Computed values

| Compound | Space group | System | Theory | Remark | Result |
|---|---|---|---|---|---|
| ZrTa4C5 | R-3m | - | PBEsol | - | density of states N(E) averaged over approximately E_F ± 0.4 eV 0.292 states/eV per atom |
| rock-salt SnSe | Fm-3m | (001) surface, 11.9 Å film | PBEsol | - | γ_surf 0.20 J/m^2 |
| Ba3N | P-31m | neutral B_i center, calculated in a cell of 24 atoms | PBE | - | density of states N(E) averaged over approximately E_F ± 0.4 eV 0.918 states/eV per atom |
| Ca2AsCl | P3m1 | S substituting for Cl, 1 in 9 | PBEsol | - | energy of substitution 1.53 eV |
| InGa2P2As | P3m1 | Ge substituting for P (next to 3 Ga and 1 In), 1 in 8 | PBEsol | doubtful | energy of substitution 1.19 eV |
| WTeSe | Pm | sheet, 3 layers | PBE | - | calculated energy gap 0.00 eV |
| indium(III) nitride (InN) | F-43m | neutral V_In center, calculated in a cell of 32 atoms | LDA | - | total spin magnetic moment of the cell 3 μ_B; maximum site-projected spin moment 0.548 μ_B |
| GaAl3O6 | R-3 | (11-20) slab, 4.9 Å thick | PET-MAD-S 1.6 (machine-learned potential) | - | γ_surf 1.63 J/m^2 |
| BaTi2As2O | P4/mmm | neutral Ti_i center, 24-atom cell, chemical potentials of the pure elements | PBE | doubtful: it includes the strain energy of another functional's geometry | defect formation enthalpy ΔH_f 2.15 eV |
| CaZn3Cu2 | Cmmm | - | MS2 | doubtful: it includes the strain energy of another functional's geometry | energy of mixing ΔE_mix (reference states: CaCu5 and CaZn5, both in space group P6/mmm) -29.75 meV atom⁻¹ |
| orthorhombic GeS | Pnma | sheet, 1 layer | r2SCAN | doubtful | hole effective mass (harmonic mean over directions) 0.753 mₑ |
| KTlCl2 | P4/mmm | - | r2SCAN | doubtful: it includes the strain energy of another functional's geometry | energy of mixing ΔE_mix (reference states: KCl and TlCl, both in space group Fm-3m) -1.91 meV atom⁻¹ |
| Cd4Te3Se | P-43m | I substituting for Se, 1 in 4 | PBEsol | - | energy of substitution 0.67 eV |
| Sn2GeSiO8 | C2/m | neutral V_O center (next to 1 Ge and 2 Sn), calculated in a cell of 36 atoms | LDA | - | mean outward relaxation of the nearest neighbours around the defect -0.069 Å; largest host-atom relaxation distance 0.270 Å |
| Zn3CdO4 | P-43m | - | r2SCAN | - | bulk modulus 138 GPa |
| FeCoPtNi | P4mm | (110) slab, 5.5 Å thick | PBE | - | density of states N(E) averaged over approximately E_F ± 0.2 eV 1.082 states/eV per atom; degree of spin polarisation around E_F -65.21 %; maximum site-projected spin moment 3.114 μ_B |
| TiNiSi2 | - | slab model of the (001) surface, ~10 Å thick, indexed on the ordered crystal's axes, outermost Ti replaced by Hf | PBEsol | doubtful | density of states N(E) averaged over approximately E_F ± 0.2 eV 0.461 states/eV per atom |
| α-silicon nitride | - | C_N center (site 2 of 4), on 1 of 16 sublattice sites | r2SCAN | doubtful: the moment doesn't fit the electron count, so bands are partly filled on this k-mesh | total spin magnetic moment of the cell 0.501 μ_B; maximum site-projected spin moment 0.208 μ_B |
| MgZnO2 | R-3m | (11-20) surface, 9.1 Å film | PBE | - | average distance from each atom to its closest neighbor 2.053 Å; height difference between the highest and lowest nuclei in the film 7.521 Å; shortest interatomic distance 1.999 Å |
| Zn2GaAl3O8 | R-3m | - | MACE-MPA-0+D3(BJ) (machine-learned potential) | - | elastic stiffness coefficient c44 78.41 GPa; VRH Poisson's ratio 0.295; longitudinal sound speed in the polycrystalline material 8.048 km s⁻¹; aggregate shear-wave velocity V_S 4.338 km s⁻¹; Debye temperature (elastic) 672.8 K |
| Ge2Si | Cm | neutral V_Ge center (next to 4 Ge), calculated in a cell of 30 atoms | PBE | - | mean outward relaxation of the nearest neighbours around the defect -0.256 Å; largest host-atom relaxation distance 0.388 Å |
| Bi4Sb4Se3S3Te6 | Pm | - | PBE+D3(BJ) | - | average electron effective mass 0.23 mₑ |
| SnGeSiN4 | P21/m | (010) surface, 6.2 Å film | LDA | - | calculated minimum direct energy gap 0.692 eV |
| Ga3AlN3P | P3m1 | O substituting for N (next to 1 Al and 3 Ga), 1 in 12 | PBEsol | - | energy of substitution -0.94 eV |